First-principles data

At the r2SCAN+rVV10 level, CsFMgTe (P-42m) shows an energy of formation of -2.03 eV per atom.

At the DFT-r2SCAN level, PdRu2 (P-3m1) shows an energy of formation of 0.05 eV per atom.